DFT results

Ag2ClBr in Fmm2, no. 42 by DFT-HSE06 => volume 32.9 A^3/atom
(11-20) SnInCu surface in R-3m, no. 166, t_film = 8.9 Å by vdW-DF-cx => electron work function 4.12 eV
VCrRbCl6, (11-20) film, thickness ~9 Å, F replacing the outermost Cl atoms by DFT-r2SCAN => largest atomic spin magnetic moment 2.944 μB
Ni4Pt3Co2Fe3 in Pm, no. 6, neutral point defect V_Co (next to 4 Fe, 5 Ni and 3 Pt), 24 atoms per supercell by DFT-PBEsol => electronic DOS in a window of about ±0.4 eV centered on the Fermi energy 0.885 states/eV per atom, spin polarization near the Fermi level -41.01 %, net spin magnetic moment per cell 29.48 μB, largest atomic spin magnetic moment 2.967 μB
HfRh4Zn2Si in P4/mmm, Sb substituting for Si, 1 in 4 by r2SCAN+SOC => electronic DOS in a window of about ±0.4 eV centered on the Fermi energy 0.267 states/eV per atom
Bi2Te3-type In2Te3 in R-3m, Zr substituting for In, 1 in 14 by rVV10 => electronic DOS in a window of about ±0.4 eV centered on the Fermi energy 0.382 states/eV per atom
Mg2Cr2O7, (110) film, about 15 Å thick (on the ordered crystal's own axes), with S for the outermost O by PBEsol+DMFT => calculated bandgap energy 0.00 eV
mcbirneyite (copper(II) orthovanadate), point defect Ru_Cu (5-fold site), substituted fraction x = 1/6 by DFT-r2SCAN (remark: doubtful: two programs disagree under PBEsol) => net spin magnetic moment per cell 5 μB
(010) InLa2 surface in Pnma, no. 62, t_film = 11.1 Å by BEEF-vdW => electronic DOS in a window of about ±0.2 eV centered on the Fermi energy 1.636 states/eV per atom
A15 V3Sb in Pm-3n, no. 223, point defect Bi_Sb, substituted fraction x = 1/8 by DFT-HSE06 => energy of substitution 1.49 eV
NiFeZr2Hf2As2 in Pm, no. 6 by DFT-r2SCAN => volume 17.4 A^3/atom
CdPbSrO2Cl2 in Cm, no. 8, neutral point defect V_Sr, 28 atoms per supercell by DFT-PBEsol (remark: doubtful: the moment doesn't fit the electron count, so bands are partly filled on this k-mesh) => net spin magnetic moment per cell 1.863 μB, largest atomic spin magnetic moment 0.307 μB
AgAuS2 in C2/m, neutral Au vacancy, 36-atom cell, from the pure elements by PET-OMAD-S (machine-learned potential) => ΔE_f 1.69 eV
Al2InP2Sb in Imm2, no. 44 by mTASK => directionally averaged hole effective mass (harmonic mean) 0.336 mₑ
RhMg4Ca in Pmma, no. 51, neutral point defect Mg_Ca, 24 atoms per supercell by r2SCAN+SOC => electronic DOS in a window of about ±0.4 eV centered on the Fermi energy 0.484 states/eV per atom
Al2AuSc3, (110) film, thickness ~10 Å, Ga replacing the outermost Al atoms by DFT-r2SCAN => electronic DOS in a window of about ±0.2 eV centered on the Fermi energy 0.819 states/eV per atom
(11-20) ScInO3 surface in R3m, no. 160, t_film = 5.1 Å by DFT (LDA) => ionization energy 6.12 eV
CuYP in P6_3/mmc, no. 194 by DFT-PBEsol => electronic DOS in a window of about ±0.4 eV centered on the Fermi energy 0.489 states/eV per atom
Au3Cu2Pd3 in Amm2, no. 38 by EAM (force field) => G_H 39.33 GPa, VRH Young's modulus 109.2 GPa, max. Γ phonon freq. (computed cell) 189.8 cm⁻¹, energy relative to the composition-weighted average of Pd3Cu5 and Pd3Au5 in their Cmmm forms -48.92 meV per atom, ν_H 0.389, v_L (polycrystal) 3.870 km s⁻¹
(010) double perovskite calcium magnesium tungstate surface, t_film = 11.1 Å by HISS+SOC => ionization energy 7.09 eV
(100) VAgK2Se4 surface in Fddd, no. 70, t_film = 7.3 Å by HISS (remark: doubtful) => ionization energy 4.33 eV
Al5InAs4Sb2 in P3m1, no. 156, point defect Sn_Al (site 4 of 5), substituted fraction x = 1/20 by vdW-DF2 => energy of substitution 1.51 eV
(11-20) Sc3Sb2S surface in P-3m1, no. 164, t_film = 5.9 Å by DFT-HSE06 => electron work function 3.92 eV
AuNb2Ta3 in P4/mmm, no. 123 by DFT-PBEsol => formation energy per atom -0.04 eV/atom
AlGa2AsSb2 in P2, no. 3, point defect P_Sb (site 3 of 3), substituted fraction x = 1/8 by mBEEF (remark: doubtful: it includes the strain energy of another functional's geometry) => energy of substitution -0.39 eV
(10-10) AlGeO3 surface in P-31m, no. 162, t_film = 4.2 Å by DFT-HSE06 => surface formation energy 1.37 J/m2
PGO (Pb5Ge3O11) in P3, no. 143, point defect Bi_Pb (site 7 of 9), substituted fraction x = 1/15 by r2SCAN+rVV10 => energy of substitution 1.76 eV
NbW3S7Se in Cm, sheet, 1 layer by vdW-DF-C09 (remark: doubtful: it includes the strain energy of another functional's geometry) => formation energy per atom -0.98 eV/atom
(001) TiSc2O5 surface in Cmcm, no. 63, t_film = 10.0 Å by SOGGA => calculated direct gap E_g,dir 3.613 eV
Co12W2TaTi in Amm2, no. 38, neutral point defect V_W (site 1 of 2), 32 atoms per supercell by DFT-r2SCAN => electronic DOS in a window of about ±0.4 eV centered on the Fermi energy 0.675 states/eV per atom, spin polarization near the Fermi level -74.30 %, net spin magnetic moment per cell 18.62 μB, largest atomic spin magnetic moment 1.428 μB
NiCuSrF6 in C2, no. 5, neutral point defect F_i, pure-element reservoirs, 27-atom supercell by DFT-PBEsol => ΔE_f -1.11 eV
Y5PtAu4 in P4/mmm, (101) surface, 10.4 Å film by PET-OMat-S (machine-learned potential) => surface formation energy 1.04 J/m2